First-principles data

crystal & theory & interface dipole [eV] \\
\hline
Te(10-10) (P3$_1$21)/Pb$_2$ZrTiO$_6$(110) (I4mm) [perovskite (100)] & r2SCAN+rVV10 & 0.08 \\